FeSn2SbO8 [No. 71], (0 1 0) surface plane
functional: r2SCAN+U
surface energy: 1.21 J/m2

Nb2O3F3 [Cm]
functional: r2SCAN+rVV10
bulk modulus: 23 GPa

BaSiO3 [P212121]
functional: r2SCAN0, of the electrons alone, at long wavelengths
birefringence: 0.004
refractive index: 1.638
experimental value: refractive index = 1.67

WMo2O6 [No. 136]
functional: r2SCAN+U
density: 7.33 g/cm³
energy above competing phases: -13 meV/atom

Zn2AsN3 [No. 36]
functional: r2SCAN+rVV10
density: 6.02 g/cm³
cohesive energy: 3.62 eV/atom

Lu2CN [No. 123], (1 1 0) surface plane
functional: r²SCAN
surface energy: 1.34 J/m2

Cu3ZnTe4 [No. 121]
functional: r2SCAN+rVV10
volume: 25.3 Å³/atom

Zn2NiO4 [No. 91]
functional: r2SCAN+U
bulk modulus: 190 GPa